DFT results

## Ca$_3$PtGa$_3$Sn$_2$(10-10) slab (P-62m), 18.7 Å thick layer
DFT-PBEsol results
WF: 3.4 eV

## RuO2 (P42/mnm), Co substituting for Ru, 12.5% Co
DFT (r2SCAN) results
cell length a: 4.457 Å
lattice constant c: 3.072 Å
⟨d$_{NN}$⟩ (dopant site, 6-fold coordination): 1.918 Å
lattice volume change on a per-atom basis: -2.109 %